* copper zinc bromide (Cu2ZnBr4) in P-42m, #111: GGA-PBEsol energy of formation -0.62 eV per atom
* rubidium silver bromide (RbAgBr2) in P4/nmm, #129: MACE-MPA-0+D3(BJ) (machine-learned potential) energy of formation -1.24 eV per atom
* intermetallic Sr4Sc4InGa3 in I4mm, #107: GGA-PBEsol energy of formation -0.38 eV per atom
* strontium calcium oxide (SrCa5O6) in C2/m, #12: WC (remark: doubtful: it includes the strain energy of another functional's geometry) energy of formation -3.01 eV per atom